Simulation summary

| Formula | Symmetry | Method | ΔHf [eV atom⁻¹] |
|---|---|---|---|
| V5As3 | I4/mcm | r²SCAN | -0.50 |